{"compound": "V2AlC", "space_group": "P63/mmc, no. 194", "system": "diffusion of interstitial B, at the highest-energy saddle point for 3D diffusion, B coordinated by 2 C and 2 V", "method": "r2SCAN", "minimum B-C distance [Å]": 1.49, "minimum B-V distance [Å]": 1.86, "shortest distance from B to any V site of the undistorted host lattice [Å]": 1.40, "B jump distance [Å]": 1.81}